- MgAl2TiO6 (R3): PBEsol lowest optical phonon at the zone centre (negative if imaginary) 241.8 cm⁻¹, mean electronic relative permittivity 4.196, long-wavelength refractive index (mean over directions) 2.048, birefringence (extraordinary less ordinary index) -0.080